Computed values

WCrFeAl (#216) by PET-OMat-S (machine-learned potential) → Voigt–Reuss–Hill shear modulus 108.3 GPa, aggregate Young's modulus Y (VRH) 277.4 GPa, elastic stiffness constant C$_{11}$ 321.2 GPa, elastic stiffness constant C$_{12}$ 155.8 GPa, elastic stiffness constant C$_{44}$ 129.7 GPa, Poisson's ratio (Voigt–Reuss–Hill average) 0.281
sudovikovite (platinum diselenide), Ta atom occupying a Pt lattice site, 1/18 substitution by TASK → density of states N(E) averaged over approximately E$_F$ ± 0.4 eV 0.243 states/eV per atom
ScBN2 (P3m1) by GGA-PBEsol → relative permittivity ε$_r$ (electronic contribution, averaged over directions) 7.803, directionally averaged long-wavelength refractive index 2.793
HfZrSnN (#187), neutral Zr interstitial, 32 atoms/cell by GGA-PBEsol → density of states N(E) averaged over approximately E$_F$ ± 0.4 eV 0.446 states/eV per atom
MgCd$_3$Te$_4$ (010) surface (#8), slab thickness = 11.5 Å by LDA → ionization potential (IP) 5.57 eV
Ag$_6$GaAl (#123) by GGA-PBEsol → density of states N(E) averaged over approximately E$_F$ ± 0.4 eV 0.289 states/eV per atom
Zr$_4$NbAu$_3$ (#123), Cd atom occupying an Au lattice site (8-fold site), 1/12 substitution by r²SCAN-L (remark: doubtful: it includes the strain energy of another functional's geometry) → ΔE$_{sub}$ 0.85 eV
ScCu$_4$In$_3$O$_8$ (#10), P atom occupying an O lattice site (site 2 of 4), 1/16 substitution by r²SCAN+rVV10 (remark: doubtful: it includes the strain energy of another functional's geometry) → ΔE$_{sub}$ 5.04 eV